Calculated properties

orthorhombic Sr2MgIr3Sb4 (space group C222, no. 21) was studied in HSE12s, where its density of electronic states g(E) within roughly 0.4 eV on either side of the Fermi level equals 0.384 states/eV per atom. Pb substituting for Bi in Pd2BiO4 (space group P-1) (1 in 4) was studied in DFT (LDA), where its density of electronic states g(E) within roughly 0.4 eV on either side of the Fermi level equals 0.186 states/eV per atom. Within DFT (PBEsol), N replacing C in cubic NbC (6.25% N-doped) is found to have a density of electronic states g(E) within roughly 0.4 eV on either side of the Fermi level of 0.354 states/eV per atom. Within DFT (LDA), tetragonal BaAg2Al2 (space group I4/mmm, no. 139) is found to have a density of electronic states g(E) within roughly 0.4 eV on either side of the Fermi level of 0.559 states/eV per atom.